Relaxed structures from a DFT study of SiHCl3 adsorbed on bare Ti(0001)

They can include metastable forms and reference structures, such as a clean host or a free molecule. Learned potentials proposed many of the starting structures, and made any amorphous part.

A slab (Cl3HSiTi64, net moment 6 μB), relaxed in r2SCAN+rVV10 with the first 32 atoms held:
69
Lattice="11.7103 0 0 -5.8552 10.1414 0 0 0 28" pbc="T T F"
Ti 0 1.69 5
Ti 2.928 1.69 5
Ti 5.855 1.69 5
Ti 8.783 1.69 5
Ti -1.464 4.226 5
Ti 1.464 4.226 5
Ti 4.391 4.226 5
Ti 7.319 4.226 5
Ti -2.928 6.761 5
Ti 0 6.761 5
Ti 2.928 6.761 5
Ti 5.855 6.761 5
Ti -4.391 9.296 5
Ti -1.464 9.296 5
Ti 1.464 9.296 5
Ti 4.391 9.296 5
Ti 1.464 0.845 7.313
Ti 4.391 0.845 7.313
Ti 7.319 0.845 7.313
Ti 10.246 0.845 7.313
Ti 0 3.381 7.313
Ti 2.928 3.381 7.313
Ti 5.855 3.381 7.313
Ti 8.783 3.381 7.313
Ti -1.464 5.916 7.313
Ti 1.464 5.916 7.313
Ti 4.391 5.916 7.313
Ti 7.319 5.916 7.313
Ti -2.928 8.451 7.313
Ti 0 8.451 7.313
Ti 2.928 8.451 7.313
Ti 5.855 8.451 7.313
Ti 5.835 1.594 9.722
Ti 4.306 4.236 9.723
Ti 7.367 4.226 9.722
Ti 5.862 6.645 9.659
Ti -4.34 9.312 9.732
Ti 4.41 9.331 9.722
Ti 0.015 1.698 9.752
Ti 2.931 1.72 9.826
Ti 8.733 1.742 9.795
Ti -1.501 4.225 9.765
Ti 1.49 4.265 9.761
Ti -2.964 6.789 9.779
Ti 0.015 6.76 9.766
Ti 2.992 6.837 9.814
Ti -1.46 9.278 9.799
Ti 1.549 9.3 9.831
Ti 5.814 3.359 11.759
Ti 5.881 8.249 11.829
Ti 0.005 3.437 11.885
Ti -1.465 5.949 11.941
Ti 7.253 0.896 12.045
Ti 10.186 0.894 11.993
Ti 4.438 5.874 11.986
Ti 7.302 5.888 11.964
Ti 1.516 5.964 11.958
Ti -2.954 8.448 12.001
Ti 0.038 8.473 11.967
Ti 1.368 0.778 12.065
Ti 4.355 0.837 12.053
Ti 2.888 3.392 12.061
Ti 8.768 3.437 12.053
Ti 3.079 8.509 12.075
H 5.886 6.721 12.995
Si 5.594 9.744 13.749
Cl 2.865 1.697 13.875
Cl 8.709 1.791 13.865
Cl 5.546 9.722 15.818

A slab (Cl3HSiTi64, net moment 6.2 μB), relaxed in r2SCAN+rVV10 with the first 32 atoms held:
69
Lattice="11.7103 0 0 -5.8552 10.1414 0 0 0 28" pbc="T T F"
Ti 0 1.69 5
Ti 2.928 1.69 5
Ti 5.855 1.69 5
Ti 8.783 1.69 5
Ti -1.464 4.226 5
Ti 1.464 4.226 5
Ti 4.391 4.226 5
Ti 7.319 4.226 5
Ti -2.928 6.761 5
Ti 0 6.761 5
Ti 2.928 6.761 5
Ti 5.855 6.761 5
Ti -4.391 9.296 5
Ti -1.464 9.296 5
Ti 1.464 9.296 5
Ti 4.391 9.296 5
Ti 1.464 0.845 7.313
Ti 4.391 0.845 7.313
Ti 7.319 0.845 7.313
Ti 10.246 0.845 7.313
Ti 0 3.381 7.313
Ti 2.928 3.381 7.313
Ti 5.855 3.381 7.313
Ti 8.783 3.381 7.313
Ti -1.464 5.916 7.313
Ti 1.464 5.916 7.313
Ti 4.391 5.916 7.313
Ti 7.319 5.916 7.313
Ti -2.928 8.451 7.313
Ti 0 8.451 7.313
Ti 2.928 8.451 7.313
Ti 5.855 8.451 7.313
Ti 8.849 1.622 9.712
Ti 2.866 1.694 9.744
Ti 5.969 1.774 9.655
Ti -1.369 4.24 9.723
Ti 7.31 4.25 9.728
Ti 2.901 6.771 9.736
Ti -1.482 9.309 9.704
Ti 0.037 1.647 9.842
Ti 4.396 4.16 9.793
Ti 1.503 4.265 9.761
Ti -2.933 6.665 9.761
Ti 5.874 6.747 9.762
Ti -4.435 9.279 9.779
Ti 1.365 9.327 9.798
Ti 4.36 9.273 9.796
Ti -0.058 6.844 9.851
Ti 4.611 1.019 11.813
Ti 8.842 3.348 11.802
Ti 0.068 3.376 11.941
Ti 4.34 5.918 11.913
Ti -2.885 8.323 11.919
Ti 2.819 8.447 11.933
Ti 10.243 0.829 12.021
Ti 7.358 0.932 11.964
Ti 2.905 3.325 11.996
Ti 5.897 3.411 11.98
Ti 1.432 5.938 11.96
Ti 7.258 5.881 12.02
Ti 5.8 8.394 12.003
Ti 1.643 0.711 12.11
Ti -1.489 5.82 12.053
Ti -0.127 8.58 12.087
H 5.92 1.772 12.992
Si -2.185 9.961 13.686
Cl -3.031 6.642 13.842
Cl 5.812 10.105 13.826
Cl -2.22 9.811 15.755

A slab (Cl3HSiTi64, net moment 7.6 μB), relaxed in r2SCAN+rVV10 with the first 32 atoms held:
69
Lattice="11.7103 0 0 -5.8552 10.1414 0 0 0 28" pbc="T T F"
Ti 0 1.69 5
Ti 2.928 1.69 5
Ti 5.855 1.69 5
Ti 8.783 1.69 5
Ti -1.464 4.226 5
Ti 1.464 4.226 5
Ti 4.391 4.226 5
Ti 7.319 4.226 5
Ti -2.928 6.761 5
Ti 0 6.761 5
Ti 2.928 6.761 5
Ti 5.855 6.761 5
Ti -4.391 9.296 5
Ti -1.464 9.296 5
Ti 1.464 9.296 5
Ti 4.391 9.296 5
Ti 1.464 0.845 7.313
Ti 4.391 0.845 7.313
Ti 7.319 0.845 7.313
Ti 10.246 0.845 7.313
Ti 0 3.381 7.313
Ti 2.928 3.381 7.313
Ti 5.855 3.381 7.313
Ti 8.783 3.381 7.313
Ti -1.464 5.916 7.313
Ti 1.464 5.916 7.313
Ti 4.391 5.916 7.313
Ti 7.319 5.916 7.313
Ti -2.928 8.451 7.313
Ti 0 8.451 7.313
Ti 2.928 8.451 7.313
Ti 5.855 8.451 7.313
Ti -1.451 9.239 9.634
Ti 2.834 1.74 9.705
Ti 5.945 1.728 9.671
Ti 8.77 1.673 9.742
Ti 4.384 4.15 9.706
Ti 4.366 9.251 9.716
Ti 0.016 1.634 9.755
Ti -1.463 4.195 9.783
Ti 1.494 4.286 9.754
Ti 7.332 4.303 9.809
Ti -2.938 6.753 9.817
Ti 0.009 6.754 9.768
Ti 2.879 6.788 9.769
Ti 5.939 6.758 9.772
Ti 1.442 9.331 9.797
Ti -4.359 9.357 9.791
Ti 4.398 0.909 11.72
Ti 4.397 5.882 11.829
Ti 10.236 0.815 11.901
Ti 0.063 3.326 11.901
Ti 5.831 3.375 11.908
Ti 5.803 8.492 11.94
Ti 1.532 0.89 12.047
Ti 7.258 0.881 11.999
Ti 8.762 3.291 11.979
Ti 2.939 3.396 11.959
Ti -1.428 5.877 11.987
Ti 1.45 5.888 12.023
Ti -2.865 8.513 11.978
Ti -0.071 8.481 11.984
Ti 2.943 8.478 11.993
Ti 7.307 5.929 12.134
Cl -2.796 4.922 13.817
Cl 1.464 7.613 13.788
Cl -4.464 7.813 13.792
Si -1.461 9.75 13.777
H -1.466 9.74 15.272

A slab (Cl3HSiTi64, net moment 5.5 μB), relaxed in r2SCAN+rVV10 with the first 32 atoms held:
69
Lattice="11.7103 0 0 -5.8552 10.1414 0 0 0 28" pbc="T T F"
Ti 0 1.69 5
Ti 2.928 1.69 5
Ti 5.855 1.69 5
Ti 8.783 1.69 5
Ti -1.464 4.226 5
Ti 1.464 4.226 5
Ti 4.391 4.226 5
Ti 7.319 4.226 5
Ti -2.928 6.761 5
Ti 0 6.761 5
Ti 2.928 6.761 5
Ti 5.855 6.761 5
Ti -4.391 9.296 5
Ti -1.464 9.296 5
Ti 1.464 9.296 5
Ti 4.391 9.296 5
Ti 1.464 0.845 7.313
Ti 4.391 0.845 7.313
Ti 7.319 0.845 7.313
Ti 10.246 0.845 7.313
Ti 0 3.381 7.313
Ti 2.928 3.381 7.313
Ti 5.855 3.381 7.313
Ti 8.783 3.381 7.313
Ti -1.464 5.916 7.313
Ti 1.464 5.916 7.313
Ti 4.391 5.916 7.313
Ti 7.319 5.916 7.313
Ti -2.928 8.451 7.313
Ti 0 8.451 7.313
Ti 2.928 8.451 7.313
Ti 5.855 8.451 7.313
Ti 2.896 1.662 9.724
Ti 8.799 1.672 9.717
Ti 5.975 1.761 9.7
Ti -1.45 4.292 9.732
Ti 5.82 6.74 9.744
Ti -1.43 9.146 9.72
Ti 4.371 9.351 9.729
Ti -0.071 1.707 9.803
Ti 1.49 4.144 9.83
Ti 4.349 4.141 9.79
Ti 7.241 4.322 9.755
Ti 0.064 6.73 9.773
Ti 2.93 6.73 9.755
Ti -2.998 6.808 9.839
Ti -4.335 9.335 9.767
Ti 1.416 9.335 9.76
Ti 4.596 0.769 11.743
Ti 8.709 3.423 11.795
Ti 5.835 8.47 11.829
Ti 4.396 5.853 11.95
Ti 2.932 8.411 11.904
Ti 7.371 0.826 11.978
Ti 10.163 0.836 12.033
Ti 5.856 3.369 12
Ti -0.115 3.469 12.034
Ti 1.485 5.859 11.978
Ti -1.477 6.036 12.014
Ti 0.067 8.436 11.986
Ti 1.34 0.997 12.051
Ti 2.965 3.244 12.07
Ti 7.289 5.998 12.078
Ti -2.944 8.729 12.146
H 5.889 0.024 12.937
Si 3.206 1.119 13.709
Cl -0.269 1.763 13.871
Cl -2.934 6.897 13.875
Cl 3.333 1.026 15.777

A slab (Cl3HSiTi64, net moment 6.4 μB), relaxed in r2SCAN+rVV10 with the first 32 atoms held:
69
Lattice="11.7103 0 0 -5.8552 10.1414 0 0 0 28" pbc="T T F"
Ti 0 1.69 5
Ti 2.928 1.69 5
Ti 5.855 1.69 5
Ti 8.783 1.69 5
Ti -1.464 4.226 5
Ti 1.464 4.226 5
Ti 4.391 4.226 5
Ti 7.319 4.226 5
Ti -2.928 6.761 5
Ti 0 6.761 5
Ti 2.928 6.761 5
Ti 5.855 6.761 5
Ti -4.391 9.296 5
Ti -1.464 9.296 5
Ti 1.464 9.296 5
Ti 4.391 9.296 5
Ti 1.464 0.845 7.313
Ti 4.391 0.845 7.313
Ti 7.319 0.845 7.313
Ti 10.246 0.845 7.313
Ti 0 3.381 7.313
Ti 2.928 3.381 7.313
Ti 5.855 3.381 7.313
Ti 8.783 3.381 7.313
Ti -1.464 5.916 7.313
Ti 1.464 5.916 7.313
Ti 4.391 5.916 7.313
Ti 7.319 5.916 7.313
Ti -2.928 8.451 7.313
Ti 0 8.451 7.313
Ti 2.928 8.451 7.313
Ti 5.855 8.451 7.313
Ti 8.691 1.738 9.643
Ti 0.054 1.659 9.711
Ti 5.818 1.704 9.741
Ti 4.405 4.288 9.731
Ti -2.871 6.742 9.736
Ti 4.384 9.239 9.727
Ti 1.507 9.33 9.721
Ti 2.973 1.68 9.753
Ti 1.412 4.209 9.8
Ti 7.342 4.262 9.752
Ti 0.001 6.698 9.778
Ti 2.847 6.723 9.77
Ti 5.846 6.826 9.812
Ti -4.393 9.241 9.777
Ti -1.481 9.351 9.783
Ti -1.462 4.109 9.854
Ti 10.058 0.928 11.807
Ti 7.292 0.856 11.915
Ti 2.996 3.404 11.891
Ti 5.845 3.432 11.911
Ti 7.333 5.974 11.935
Ti 0.052 8.429 11.853
Ti 2.926 8.42 11.948
Ti 1.573 0.818 11.953
Ti 4.479 0.867 12.034
Ti 8.68 3.302 12.011
Ti -1.493 5.861 11.999
Ti 4.382 5.988 11.962
Ti -2.879 8.362 11.977
Ti 0.04 3.197 12.087
Ti 1.481 5.884 12.055
Ti 5.805 8.667 12.08
H 8.692 1.599 12.985
Si -0.129 1.093 13.719
Cl -0.032 4.999 13.819
Cl -2.759 10.052 13.785
Cl -0.208 1.014 15.791

A slab (Cl3HSiTi64, net moment 0.6 μB), relaxed in r2SCAN+rVV10 with the first 32 atoms held:
69
Lattice="11.7103 0 0 -5.8552 10.1414 0 0 0 28" pbc="T T F"
Ti 0 1.69 5
Ti 2.928 1.69 5
Ti 5.855 1.69 5
Ti 8.783 1.69 5
Ti -1.464 4.226 5
Ti 1.464 4.226 5
Ti 4.391 4.226 5
Ti 7.319 4.226 5
Ti -2.928 6.761 5
Ti 0 6.761 5
Ti 2.928 6.761 5
Ti 5.855 6.761 5
Ti -4.391 9.296 5
Ti -1.464 9.296 5
Ti 1.464 9.296 5
Ti 4.391 9.296 5
Ti 1.464 0.845 7.313
Ti 4.391 0.845 7.313
Ti 7.319 0.845 7.313
Ti 10.246 0.845 7.313
Ti 0 3.381 7.313
Ti 2.928 3.381 7.313
Ti 5.855 3.381 7.313
Ti 8.783 3.381 7.313
Ti -1.464 5.916 7.313
Ti 1.464 5.916 7.313
Ti 4.391 5.916 7.313
Ti 7.319 5.916 7.313
Ti -2.928 8.451 7.313
Ti 0 8.451 7.313
Ti 2.928 8.451 7.313
Ti 5.855 8.451 7.313
Ti -0.027 1.677 9.771
Ti 2.935 1.691 9.767
Ti 5.85 1.693 9.765
Ti 8.818 1.683 9.77
Ti 1.488 4.211 9.761
Ti 4.394 4.219 9.766
Ti 7.3 4.209 9.762
Ti -1.462 4.255 9.767
Ti -2.9 6.745 9.768
Ti -0.025 6.745 9.766
Ti 2.925 6.79 9.771
Ti 5.866 6.787 9.768
Ti -4.409 9.275 9.769
Ti -1.459 9.32 9.761
Ti 1.488 9.269 9.769
Ti 4.389 9.297 9.819
Ti 1.469 0.848 11.932
Ti 7.314 0.848 11.926
Ti 0 3.386 11.94
Ti 8.783 3.387 11.943
Ti 1.458 5.913 11.94
Ti 4.391 5.91 11.931
Ti 7.324 5.912 11.942
Ti -2.922 8.45 11.942
Ti -0.006 8.448 11.942
Ti 10.246 0.847 12.04
Ti 4.391 0.851 11.98
Ti 2.932 3.378 11.98
Ti 5.85 3.378 11.98
Ti -1.464 5.916 12.009
Ti 2.925 8.451 12.042
Ti 5.856 8.45 12.031
Cl 10.244 1.076 15.047
Cl 2.72 8.329 15.034
Cl 6.056 8.327 15.062
Si 4.384 9.291 15.724
H 4.37 9.292 17.191

A slab (Cl3HSiTi64, net moment 7.2 μB), relaxed in r2SCAN+rVV10 with the first 32 atoms held:
69
Lattice="11.7103 0 0 -5.8552 10.1414 0 0 0 28" pbc="T T F"
Ti 0 1.69 5
Ti 2.928 1.69 5
Ti 5.855 1.69 5
Ti 8.783 1.69 5
Ti -1.464 4.226 5
Ti 1.464 4.226 5
Ti 4.391 4.226 5
Ti 7.319 4.226 5
Ti -2.928 6.761 5
Ti 0 6.761 5
Ti 2.928 6.761 5
Ti 5.855 6.761 5
Ti -4.391 9.296 5
Ti -1.464 9.296 5
Ti 1.464 9.296 5
Ti 4.391 9.296 5
Ti 1.464 0.845 7.313
Ti 4.391 0.845 7.313
Ti 7.319 0.845 7.313
Ti 10.246 0.845 7.313
Ti 0 3.381 7.313
Ti 2.928 3.381 7.313
Ti 5.855 3.381 7.313
Ti 8.783 3.381 7.313
Ti -1.464 5.916 7.313
Ti 1.464 5.916 7.313
Ti 4.391 5.916 7.313
Ti 7.319 5.916 7.313
Ti -2.928 8.451 7.313
Ti 0 8.451 7.313
Ti 2.928 8.451 7.313
Ti 5.855 8.451 7.313
Ti 0.054 1.728 9.722
Ti 8.769 1.699 9.656
Ti 4.382 4.231 9.743
Ti -0.032 6.779 9.743
Ti 4.385 9.231 9.722
Ti -4.453 9.332 9.728
Ti 2.954 1.647 9.763
Ti 5.848 1.694 9.784
Ti -1.435 4.206 9.795
Ti 1.447 4.227 9.762
Ti 7.313 4.23 9.783
Ti -2.93 6.693 9.761
Ti 2.918 6.775 9.763
Ti 5.906 6.76 9.762
Ti -1.406 9.333 9.761
Ti 1.496 9.282 9.795
Ti 10.328 0.798 11.835
Ti -2.951 8.465 11.816
Ti 2.914 3.37 11.926
Ti 5.809 3.407 11.945
Ti 1.451 5.923 11.926
Ti 4.394 5.933 11.927
Ti 1.458 0.835 11.98
Ti 4.359 0.863 12.026
Ti 7.363 0.867 11.978
Ti 0.014 3.334 12.007
Ti 8.786 3.333 11.978
Ti -1.424 5.936 11.999
Ti 7.287 5.936 12.026
Ti 0.003 8.406 11.999
Ti 2.975 8.462 12.008
Ti 5.861 8.461 11.98
H 11.684 0.015 12.979
Si 9.003 1.565 13.772
Cl -2.916 5.092 13.781
Cl -0.011 10.122 13.782
Cl 9.039 1.545 15.839

A slab (Cl3HSiTi64, net moment 9.7 μB), relaxed in rev-vdW-DF2 with the first 32 atoms held:
69
Lattice="11.6682 0 0 -5.8341 10.1049 0 0 0 27.8992" pbc="T T F"
Ti 0 1.684 4.982
Ti 2.917 1.684 4.982
Ti 5.834 1.684 4.982
Ti 8.751 1.684 4.982
Ti -1.459 4.211 4.982
Ti 1.459 4.211 4.982
Ti 4.375 4.211 4.982
Ti 7.293 4.211 4.982
Ti -2.917 6.737 4.982
Ti 0 6.737 4.982
Ti 2.917 6.737 4.982
Ti 5.834 6.737 4.982
Ti -4.375 9.262 4.982
Ti -1.459 9.262 4.982
Ti 1.459 9.262 4.982
Ti 4.375 9.262 4.982
Ti 1.459 0.842 7.287
Ti 4.375 0.842 7.287
Ti 7.293 0.842 7.287
Ti 10.209 0.842 7.287
Ti 0 3.369 7.287
Ti 2.918 3.369 7.287
Ti 5.834 3.369 7.287
Ti 8.751 3.369 7.287
Ti -1.459 5.895 7.287
Ti 1.459 5.895 7.287
Ti 4.375 5.895 7.287
Ti 7.293 5.895 7.287
Ti -2.917 8.421 7.287
Ti 0 8.421 7.287
Ti 2.918 8.421 7.287
Ti 5.834 8.421 7.287
Ti 1.41 4.217 9.61
Ti 4.302 4.202 9.635
Ti 7.315 4.262 9.597
Ti 4.389 9.24 9.583
Ti -1.472 9.277 9.6
Ti 5.839 1.639 9.675
Ti -0.031 1.685 9.724
Ti 2.881 1.681 9.68
Ti 8.688 1.727 9.724
Ti -1.463 4.209 9.665
Ti 2.907 6.716 9.675
Ti 5.808 6.706 9.695
Ti -2.961 6.806 9.717
Ti 0.052 6.818 9.719
Ti -4.384 9.285 9.68
Ti 1.5 9.342 9.714
Ti 5.857 3.415 11.707
Ti 4.359 0.855 11.831
Ti 0.011 3.408 11.83
Ti 2.853 3.367 11.818
Ti -1.454 5.902 11.797
Ti 2.972 8.374 11.843
Ti -0.055 8.556 11.848
Ti 10.117 0.698 11.903
Ti 1.427 0.85 11.899
Ti 8.703 3.454 11.876
Ti 1.441 5.789 11.864
Ti 4.383 5.822 11.866
Ti 7.332 5.822 11.874
Ti 5.87 8.392 11.875
Ti -2.823 8.53 11.868
Ti 7.269 0.94 12.013
Cl 1.32 7.524 13.614
Cl -4.163 7.498 13.651
Cl 8.881 1.96 13.759
Si 4.447 9.066 13.771
H 4.251 9.093 15.265

A slab (Cl3HSiTi64, net moment 4.5 μB), relaxed in vdW-DF2 with the first 32 atoms held:
69
Lattice="11.8977 0 0 -5.9488 10.3037 0 0 0 28.448" pbc="T T F"
Ti 0 1.717 5.08
Ti 2.975 1.717 5.08
Ti 5.949 1.717 5.08
Ti 8.924 1.717 5.08
Ti -1.487 4.294 5.08
Ti 1.487 4.294 5.08
Ti 4.461 4.294 5.08
Ti 7.436 4.294 5.08
Ti -2.975 6.869 5.08
Ti 0 6.869 5.08
Ti 2.975 6.869 5.08
Ti 5.949 6.869 5.08
Ti -4.461 9.445 5.08
Ti -1.487 9.445 5.08
Ti 1.487 9.445 5.08
Ti 4.461 9.445 5.08
Ti 1.487 0.859 7.43
Ti 4.461 0.859 7.43
Ti 7.436 0.859 7.43
Ti 10.41 0.859 7.43
Ti 0 3.435 7.43
Ti 2.975 3.435 7.43
Ti 5.949 3.435 7.43
Ti 8.924 3.435 7.43
Ti -1.487 6.011 7.43
Ti 1.487 6.011 7.43
Ti 4.461 6.011 7.43
Ti 7.436 6.011 7.43
Ti -2.975 8.586 7.43
Ti 0 8.586 7.43
Ti 2.975 8.586 7.43
Ti 5.949 8.586 7.43
Ti -0.015 1.72 9.868
Ti 2.968 1.724 9.868
Ti 5.938 1.724 9.869
Ti 8.922 1.721 9.867
Ti -1.495 4.308 9.867
Ti 1.489 4.293 9.866
Ti 4.453 4.295 9.869
Ti 7.419 4.292 9.867
Ti -2.974 6.869 9.867
Ti -0.017 6.868 9.867
Ti 2.965 6.881 9.868
Ti 5.944 6.879 9.867
Ti -4.473 9.445 9.867
Ti 1.484 9.444 9.867
Ti -1.495 9.46 9.867
Ti 4.453 9.45 9.882
Ti 1.493 0.857 12.057
Ti 4.465 0.861 12.075
Ti 7.438 0.858 12.056
Ti 10.414 0.862 12.079
Ti 0.004 3.437 12.059
Ti 2.982 3.43 12.075
Ti 5.948 3.431 12.075
Ti 8.927 3.437 12.06
Ti -1.483 6.008 12.084
Ti 1.487 6.006 12.059
Ti 4.466 6.007 12.057
Ti 7.444 6.006 12.06
Ti -2.966 8.582 12.06
Ti 0 8.582 12.06
Ti 2.973 8.582 12.08
Ti 5.958 8.582 12.076
Cl 10.42 1.085 15.963
Cl 2.782 8.462 15.959
Cl 6.161 8.464 15.992
Si 4.465 9.441 16.66
H 4.45 9.448 18.123

A slab (Cl3HSiTi64, net moment 9.4 μB), relaxed in rev-vdW-DF2 with the first 32 atoms held:
69
Lattice="11.6682 0 0 -5.8341 10.1049 0 0 0 27.8992" pbc="T T F"
Ti 0 1.684 4.982
Ti 2.917 1.684 4.982
Ti 5.834 1.684 4.982
Ti 8.751 1.684 4.982
Ti -1.459 4.211 4.982
Ti 1.459 4.211 4.982
Ti 4.375 4.211 4.982
Ti 7.293 4.211 4.982
Ti -2.917 6.737 4.982
Ti 0 6.737 4.982
Ti 2.917 6.737 4.982
Ti 5.834 6.737 4.982
Ti -4.375 9.262 4.982
Ti -1.459 9.262 4.982
Ti 1.459 9.262 4.982
Ti 4.375 9.262 4.982
Ti 1.459 0.842 7.287
Ti 4.375 0.842 7.287
Ti 7.293 0.842 7.287
Ti 10.209 0.842 7.287
Ti 0 3.369 7.287
Ti 2.918 3.369 7.287
Ti 5.834 3.369 7.287
Ti 8.751 3.369 7.287
Ti -1.459 5.895 7.287
Ti 1.459 5.895 7.287
Ti 4.375 5.895 7.287
Ti 7.293 5.895 7.287
Ti -2.917 8.421 7.287
Ti 0 8.421 7.287
Ti 2.918 8.421 7.287
Ti 5.834 8.421 7.287
Ti 8.752 1.604 9.633
Ti 2.749 1.793 9.595
Ti 5.966 1.776 9.587
Ti -1.452 9.145 9.562
Ti 4.349 9.25 9.594
Ti -0.043 1.582 9.674
Ti 4.34 4.109 9.683
Ti -1.479 4.194 9.716
Ti 1.489 4.309 9.651
Ti 7.243 4.305 9.697
Ti 0.039 6.751 9.664
Ti 2.86 6.787 9.71
Ti 5.907 6.761 9.69
Ti -4.292 9.326 9.737
Ti 1.37 9.316 9.724
Ti -2.95 6.709 9.761
Ti 4.352 0.891 11.515
Ti 4.388 5.868 11.746
Ti 10.16 0.814 11.831
Ti 0.096 3.304 11.777
Ti 8.658 3.255 11.815
Ti 5.753 8.489 11.82
Ti 1.516 0.908 11.939
Ti 7.218 0.894 11.912
Ti 2.86 3.363 11.917
Ti 5.81 3.359 11.873
Ti 1.452 5.845 11.928
Ti -1.363 5.893 11.87
Ti -0.082 8.442 11.937
Ti -2.803 8.467 11.938
Ti 2.959 8.505 11.858
Ti 7.233 5.891 11.998
Cl -2.74 4.887 13.638
Cl 1.549 7.596 13.68
Cl -4.465 7.798 13.678
Si -1.434 9.94 13.672
H -1.434 9.962 15.178

A slab (Cl3HSiTi64, net moment 2.7 μB), relaxed in vdW-DF2 with the first 32 atoms held:
69
Lattice="11.8977 0 0 -5.9488 10.3037 0 0 0 28.448" pbc="T T F"
Ti 0 1.717 5.08
Ti 2.975 1.717 5.08
Ti 5.949 1.717 5.08
Ti 8.924 1.717 5.08
Ti -1.487 4.294 5.08
Ti 1.487 4.294 5.08
Ti 4.461 4.294 5.08
Ti 7.436 4.294 5.08
Ti -2.975 6.869 5.08
Ti 0 6.869 5.08
Ti 2.975 6.869 5.08
Ti 5.949 6.869 5.08
Ti -4.461 9.445 5.08
Ti -1.487 9.445 5.08
Ti 1.487 9.445 5.08
Ti 4.461 9.445 5.08
Ti 1.487 0.859 7.43
Ti 4.461 0.859 7.43
Ti 7.436 0.859 7.43
Ti 10.41 0.859 7.43
Ti 0 3.435 7.43
Ti 2.975 3.435 7.43
Ti 5.949 3.435 7.43
Ti 8.924 3.435 7.43
Ti -1.487 6.011 7.43
Ti 1.487 6.011 7.43
Ti 4.461 6.011 7.43
Ti 7.436 6.011 7.43
Ti -2.975 8.586 7.43
Ti 0 8.586 7.43
Ti 2.975 8.586 7.43
Ti 5.949 8.586 7.43
Ti -0.033 1.635 9.841
Ti 8.909 1.673 9.81
Ti 2.839 1.801 9.8
Ti 6.043 1.78 9.79
Ti 1.513 4.377 9.83
Ti -1.482 9.367 9.778
Ti 4.43 9.429 9.785
Ti 4.429 4.207 9.852
Ti -1.518 4.282 9.907
Ti 7.403 4.373 9.886
Ti 0.027 6.882 9.854
Ti 2.917 6.919 9.908
Ti 6.021 6.894 9.881
Ti -4.407 9.495 9.925
Ti 1.429 9.479 9.911
Ti -2.994 6.853 9.968
Ti 4.441 0.927 11.85
Ti 10.362 0.838 12.031
Ti 0.09 3.376 12
Ti 4.478 5.976 11.974
Ti 1.512 0.936 12.138
Ti 7.388 0.907 12.113
Ti 8.842 3.314 12.067
Ti 5.925 3.442 12.075
Ti 2.926 3.451 12.12
Ti -1.382 6 12.117
Ti 5.849 8.649 12.065
Ti 3.034 8.665 12.113
Ti 1.47 5.944 12.152
Ti 7.369 5.991 12.222
Ti -2.876 8.649 12.185
Ti -0.077 8.607 12.172
Cl -2.779 4.966 13.95
Cl 1.617 7.699 13.978
Cl 7.302 7.909 13.977
Si -1.449 9.965 13.973
H -1.44 9.991 15.469
